Crystal & Space group & Case & Method & Remark & Result & lab value \\
\hline
PdIn & Pm-3m & Y substituting for In, 1 in 16 & DFT-PBEsol & - & N(E) within ~0.4 eV of E$_F$ 0.352 states/eV per atom & - \\
hexagonal BiPbK & P6$_3$mc & - & PET-OMAD-S (machine-learned potential) & - & elastic tensor component C$_{44}$ 11.32 GPa; ν (Hill average) 0.276; longitudinal acoustic velocity (polycrystalline average) 2.171 km/s; polycrystalline transverse sound velocity 1.207 km/s; Debye temperature from elastic constants 118.1 K & - \\
orthorhombic ZnCd$_4$S$_4$Se & Imm2 & (010) slab, 8.1 Å film & DFT-PBEsol & - & E$_{vac}$ − E$_{CBM}$ 4.27 eV & - \\
Sc2Nb3C4 & C2/m & - & DFT-HSE06 & doubtful: it includes the strain energy of another functional's geometry & ΔH$_f$ -0.79 eV/atom & - \\
Cs2MnSe2 & Ibam & P substituting for Se, 1 in 12 & r2SCAN+rVV10 & not the ground state & cell spin magnetic moment 29 μB; largest on-site spin moment 4.447 μB & - \\
Mg2Zn3S2O3 & P1 & - & DFT-HSE06 & - & bulk elastic modulus 102 GPa & - \\
tetragonal Y$_2$SiSe & P4/mmm & neutral B$_\text{i}$ center, 32-atom cell, from the pure elements & DFT-r2SCAN & doubtful: it includes the strain energy of another functional's geometry & defect formation energy 1.58 eV & - \\
hexagonal GaZr$_4$C$_2$P & P-6m2 & Zn$_\text{Ga}$ center, 1 in 4 & DFT-r2SCAN & - & cell parameter a 3.409 Å; lattice parameter c 13.08 Å; average bond length at the dopant site (6 nearest neighbors) 2.967 Å; ΔV$_{atom}$/V$_{atom}$ 0.106 % & - \\
rhombohedral IrSc$_3$O & R-3c & (10-10) slab, 5.3 Å film & DFT-r2SCAN & - & surface energy σ 1.43 J m⁻² & - \\
tetragonal TaSi$_2$C$_3$ & I-4m2 & - & PET-OMAD-S (machine-learned potential) & - & bulk elastic modulus 207 GPa & - \\
tetragonal CuPd$_2$Hf & P4/mmm & - & DFT-r2SCAN & - & N(E) within ~0.2 eV of E$_F$ 0.290 states/eV per atom; mean Fermi velocity ⟨v$_F$⟩ 6.739 10⁵ m/s & - \\
orthorhombic SnAu$_2$SrS$_4$ & I222 & - & DFT-PBEsol & - & ΔH$_f$ -0.70 eV/atom & - \\
monoclinic CuSr$_2$P$_2$O$_8$ & C2/m & (001) slab, 18.8 Å film & r2SCAN+D3(BJ)-ATM & not the ground state; doubtful: it includes the strain energy of another functional's geometry & surface energy σ 0.53 J m⁻² & - \\
orthorhombic Zn$_2$HgMg$_2$Te$_5$ & Imm2 & (100) slab, 8.9 Å film & HISS & - & ionization potential (IP) 6.15 eV & - \\
trigonal TaTiC & P3m1 & (11-20) slab, 6.1 Å film & optB88-vdW & doubtful: it includes the strain energy of another functional's geometry & surface energy σ 3.30 J m⁻² & - \\
tetragonal TlCs$_4$Cl$_5$ & I4 & - & N12 & doubtful & average electron effective mass 0.98 m_0 & - \\
Zr2AuAg & I4/mmm & (100) surface, 10.6 Å film & DFT-r2SCAN & - & mean nearest-neighbour distance 2.927 Å; height difference between the highest and lowest nuclei in the film 8.524 Å; minimum interatomic distance 2.879 Å & - \\
TiAl2Cl8 & C2/c & - & DD-PBE0 & - & calculated energy gap between occupied and unoccupied states 4.232 eV; largest on-site spin moment 1.667 μB & - \\
Cd6S4SeTe & R3 & neutral S vacancy (site 1 of 2), 24-atom cell, from the pure elements & DFT-r2SCAN & - & defect formation energy 2.97 eV & - \\
chalcopyrite SnCdAs$_2$ & - & Pb$_\text{Sn}$ center, 1 in 8 & r2SCAN0 & doubtful: the run may have ended in a false, metastable or unconverged electronic or spin state & calculated energy gap between occupied and unoccupied states 0.076 eV & - \\
Pt5Ge & C2/m & neutral Pt vacancy (next to 2 Ge and 10 Pt), 36-atom cell & r2SCAN+SOC & - & N(E) within ~0.4 eV of E$_F$ 0.698 states/eV per atom & - \\
CuAuLi8 & I41/a & - & DFT-PBEsol & - & ΔH$_f$ -0.13 eV/atom & - \\
trigonal In$_2$Au$_3$PdCa$_2$ & P3m1 & Sr$_\text{Ca}$ center (14-fold site), 1 in 8 & DFT-r2SCAN & - & N(E) within ~0.4 eV of E$_F$ 0.416 states/eV per atom & - \\
monoclinic Pt$_2$Mg$_4$CaSr & Pm & - & AM05 & - & calculated VBM–CBM gap 0.00 eV & - \\
hexagonal IrCaO$_3$ & P6$_3$22 & vanadium substituting for Ir, 1 in 6 & r2SCAN+SOC & - & N(E) within ~0.4 eV of E$_F$ 0.268 states/eV per atom & - \\
MnZrGe & - & (001) film, about 14 Å thick (on the ordered crystal's own axes), with Ti for the outermost Zr & SOGGA & - & N(E) within ~0.2 eV of E$_F$ 0.617 states/eV per atom & - \\
InGa3Al2Sb6 & C2 & - & DFT-HSE06 & - & calculated maximum gap around the Fermi energy 1.060 eV; calculated energy gap between occupied and unoccupied states 1.060 eV & - \\
monoclinic MnTe$_2$S$_6$ & C2/m & - & r2SCAN+rVV10 & - & volume per atom 23.0 Å^3/atom & - \\
monoclinic Mo$_2$SiGe$_3$ & Cm & (010) slab, 6.5 Å film & DFT-r2SCAN & - & work function Φ 4.66 eV & - \\
tetragonal Mg$_2$Si & P4/nmm & (100) slab, 10.3 Å film & BLYP & - & N(E) within ~0.2 eV of E$_F$ 0.302 states/eV per atom & - \\
monoclinic HfCl$_4$ & P2/c & - & r2SCAN+D3(BJ) & - & ΔH$_f$ -2.16 eV/atom & formation enthalpy = -237 kcal/mol, or -2.06 eV/atom (298 K) \\
Ta2V3Mo & R-3m & - & r2SCAN+SOC & - & ΔH$_f$ -0.18 eV/atom & - \\